Task: estimate the hybrid DFT (HSE06) result for Bi at a substitutional site paired with Ga at a substitutional site (BiSi–GaSi) in diamond cubic Si (lowest formation energy configuration for each q).
Answer: Ω_rel at q = 0 18.0 Å^3, slope of the defect formation energy versus biaxial strain in the (001) plane (tensile positive) for charge state 0 -138 meV/%, minimum ∂E_form/∂ε over orientations, uniaxial tension along [110] with lateral relaxation, charge state 0 -66 meV/% and dE_f/dε for uniaxial stress ∥ [110] (ε > 0 in tension, q = 0, max. over orientations) -63 meV/%

Task: estimate the DFT (r2SCAN) result for an O atom (bonded to 1 Ga and 2 Zn; 3.63 Å from the defect) at an O vacancy holding one H (charge +1; as H on metal; the missing O was bonded to 2 Ga and 2 Zn; nearest metals Ga at 1.7 Å, Ga at 2.2 Å, Zn at 2.5 Å, Zn at 2.5 Å and Zn at 2.9 Å) in amorphous Ga-Zn-O with Ga:Zn = 2:1 (remark: not checked against measurements; a learned potential made the glass; without the cell's charged background, about 0.2 eV higher per unit of positive charge; with the core hole its sign may differ).
Answer: initial-state oxygen 1s core-electron binding energy minus its mean value in the film without defects -0.12 eV and initial-state ΔBE(O 1s) vs. the same atom without the defect 0.27 eV